Simulation summary

one-shot HSE06 on r2SCAN+rVV10 orbitals and geometries run on freestanding anatase (I41/amd) TiO2 (001) slab with 6 cation layers, 2×2 cell, with 1 × (3 O replaced by 2 N) on each face per 57 Å² cell (remark: not checked against measurements; the k-mesh can miss a band edge) finished: ionization energy averaged over both surfaces = 7.20 eV
one-shot HSE06 on r2SCAN+rVV10 orbitals and geometries run on a free-standing (-101) film of 8 cation layers cut from monoclinic (P21/c) Hf0.5Zr0.5O2, Hf and Zr in alternate planes, with 3 NH3 taken up on each face per 35 Å² cell (remark: this method missed its lab check; some molecules are loosely bound and turn easily; sensitive to the arrangement of H; the k-mesh can miss a band edge) finished: ionization energy (IE) from the bulk VBM to the mean vacuum level of the two faces = 5.60 eV
r2SCAN+rVV10 run on slab model of the monoclinic ZrO2 (001) surface (P21/c, free-standing, 2 cation layers), adsorbate-free (remark: the same calculation in HSE06 missed its lab check; it may have no barrier to the lower form; only metastable; the k-mesh can miss a band edge) finished: ionization energy (IE) from the bulk VBM to the mean vacuum level of the two faces = 7.21 eV
one-shot HSE06 on r2SCAN+rVV10 orbitals and geometries run on freestanding HfO2 membrane with (110) faces and 5 cation layers, derived from the cubic Fm-3m polymorph, pristine surface, fixed symmetry (remark: this method missed its lab check; keeps its phase only while its symmetry is held; the k-mesh can miss a band edge) finished: ionization energy (IE) from the bulk VBM to the mean vacuum level of the two faces = 6.30 eV
one-shot HSE06 on r2SCAN+rVV10 orbitals and geometries run on freestanding (101)-oriented rutile GeO2 (P42/mnm) film 6 cation layers thick, double-sided adsorption, 1 NH3 per side per (2×1) cell of 46 Å² (remark: not checked against measurements; sensitive to the arrangement of H; the k-mesh can miss a band edge) finished: ionization energy averaged over both surfaces = 6.84 eV, EA (average of both surfaces) = 3.73 eV, calculated band gap E_g (counting any surface states) = 3.11 eV
r2SCAN+rVV10 run on freestanding GaN thin film with (11-20) orientation and 10 cation layers derived from the wurtzite structure (P63mc), H2O uptake: 4 per 29 Å² per face (remark: the same calculation in HSE06 missed its lab check; some molecules are loosely bound and turn easily; sensitive to the arrangement of H; the k-mesh can miss a band edge) finished: ionization energy (IE) from the bulk VBM to the mean vacuum level of the two faces = 5.46 eV